Simulation summary

formula, system, theory, remark, "d_Ga-I (new bond, product) [Å]"
amorphous InGaZnO4 surface with 6.9 OH nm⁻², "etch step *Ga + *OH + HI(g) → *Ga-I + H2O(g) (HI turning OH into H2O, with its I going to Ga), 1.16 nm^2 surface supercell", r2SCAN+rVV10, "one patch of a glass that a learned potential made; the surface is metastable, as it has a lower form", 2.50